Computed values

Pt2SbAs (P-6m2), +2% biaxial strain in the (0001) plane, other dimensions held by DFT (r2SCAN) => avg. Fermi velocity vF 7.387 10⁵ m/s
Ta₄SnC₃Ge₂ (P3m1) by DFT-PBEsol => crystallographic density Dx 10.10 g/cm3, mean nearest-neighbor separation 2.170 angstrom, a-axis lattice constant 3.318 angstrom, cell parameter along the c axis 17.66 angstrom, average distance from the Ta site to its first coordination shell 2.030 angstrom
tetrataenite (FeNi) by DFT (r2SCAN) (remark: doubtful: it includes the strain energy of another functional's geometry) => energy relative to the C2/m phase -81.72 meV atom⁻¹
Ag5Cu2Al5 (P3m1), +1.5% shear strain between [1-100] and [11-20] by optB88-vdW (remark: doubtful) => density of electronic states g(E) within roughly 0.4 eV on either side of the Fermi level 0.346 states/eV per atom, strain energy per atom 0.051 meV atom⁻¹